First-principles data

We ran r2SCAN on rhombohedral TlBO3 in No. 167 and found that its energy cost of O2 loss is 1.11 eV per molecule and its first-stage gravimetric O2 release capacity is 3.0 %.
We ran r2SCAN on double perovskite TaScBa2O6 in No. 225 and found that its energy cost of O2 loss is 11.15 eV per molecule and its first-stage gravimetric O2 release capacity is 8.0 %.
We ran PBE on monoclinic sodium bismuth oxide (Na3BiO4) in No. 13 (species: O2, start: crystal) and found that its energy cost of O2 loss is 2.01 eV per molecule and its first-stage gravimetric O2 release capacity is 4.7 %.
We ran r2SCAN on LiTlO2 in I41/amd (remark: the crystal is unstable) and found that its energy cost of O2 loss is 1.63 eV per molecule.